Calculated properties

## Os [No. 194], Si dissolved
optB86b-vdW on r2SCAN geometries results
remark: the same calculation in r2SCAN missed its lab check on differences between solutes
Q_vac (equilibrium, from the most stable site): 5.29 eV

## W [No. 223], Co dissolved
optB86b-vdW on r2SCAN geometries results
remark: the same calculation in r2SCAN missed its lab check on differences between solutes
Q_vac (equilibrium, from the most stable site): 6.30 eV

## Ta [No. 229], Co dissolved
RPBE on r2SCAN geometries results
remark: the same calculation in r2SCAN missed its lab check on differences between solutes
Q_vac (equilibrium, from the most stable site): 4.02 eV

## Zr [No. 194], Ag dissolved
RPBE on r2SCAN geometries results
remark: the same calculation in r2SCAN missed its lab check on differences between solutes
Q_vac (equilibrium, from the most stable site): 2.69 eV